{"compound": "Si: silicon with 1 As and 2 C added, and 2 Si removed, structure bd4049", "method": "r²SCAN", "energy relative to the starting structure [eV]": -2.00}